Calculated properties

C₆H₁₀F₆N₂Si (P2/c) by r²SCAN+rVV10 → electron density of states mass 5.5 m_e, effective density of conduction states at 300 K 3.2e+20 per cm³, distance to the next conduction band 0.10 eV, hole mass 7.7 m_e, hole density of states mass 10 m_e, effective density of valence states at 300 K 8e+20 per cm³
Tl2BaTiF8 (P2/m) by r²SCAN → electron density of states mass 13 m_e, effective density of conduction states at 300 K 1.2e+21 per cm³, distance to the next conduction band 0.04 eV, hole mass 2.4 m_e, hole density of states mass 3.3 m_e, effective density of valence states at 300 K 1.5e+20 per cm³
Ga₂MgI₈ (C2/m) by r²SCAN+rVV10 → electron density of states mass 0.92 m_e, effective density of conduction states at 300 K 2.2e+19 per cm³, distance to the next conduction band 0.54 eV, hole mass 1.7 m_e, hole density of states mass 3.1 m_e, effective density of valence states at 300 K 1.4e+20 per cm³
GaFe₂Cl₈ (Cm) by r²SCAN+U+rVV10 → electron density of states mass 5.4 m_e, effective density of conduction states at 300 K 3.2e+20 per cm³, distance to the next conduction band of its spin 0.02 eV, distance to the conduction bottom of the other spin 1.77 eV, hole mass 8.6 m_e, hole density of states mass 6.7 m_e